Simulation summary

| formula | symmetry | system | functional | remark | result | experiment |
|---|---|---|---|---|---|---|
| In7P6As | Imm2 | -1% uniaxial strain along [001] | PET-OMat-S (machine-learned potential) | - | energy relative to the unstrained cell 0.426 meV/atom; uniaxial stress, positive in tension -0.509 GPa | - |
| ScCd2 | P6/mmm | at 3 GPa | r2SCAN | doubtful | lattice constant c 3.159 Å | - |
| AuIrLi | Imma | under uniaxial strain of -2.4% in the [100] direction | PBEsol | - | longest distance from Ir to its first shell of neighbours 2.674 Å; mean transverse strain 0.743 % | - |
| boric oxide | R-3c | - | r²SCAN+rVV10 | - | theoretical band gap 5.38 eV | B2O3 (amorphous): optical gap 7.2 eV |
| ZrSiGe2 | P-4m2 | - | r²SCAN+rVV10 | - | volume 25.0 Å³ per atom | - |
| In2Ga2AlP5 | Cm | - | GFN1-xTB (tight binding) | - | volume 23.4 Å³ per atom | - |
| Ba2ZrTiO6 | P4/mmm | -2% uniaxial strain along [110] | PBE | - | energy relative to the unstrained cell 4.592 meV/atom; uniaxial stress, positive in tension -5.026 GPa | - |
| Ni8GeSi7 | Pm | -3% biaxial strain in the (100) plane | PBEsol | - | volume 11.6 Å³ per atom | - |
| SrCaTi2O6 | Cmcm | - | LAK | - | theoretical smallest direct gap 2.643 eV | - |
| Al2AgCo | P4/mmm | under biaxial strain of -2.4% in the (001) plane | r2SCAN | - | density of states within about 0.2 eV of the Fermi level 0.261 states/eV per atom; mean Fermi velocity 8.221 10⁵ m/s; spin polarisation near the Fermi level 28.22 %; largest spin moment on one atom 0.626 μB | - |
| Ta2ZrC3 | C2/m | under biaxial strain of +2.25% in the (001) plane | MACE-MPA-0 (machine-learned potential) | - | volume 12.1 Å³ per atom | - |
| B2NP | Cm | - | GFN1-xTB (tight binding) | - | bulk modulus 227 GPa | - |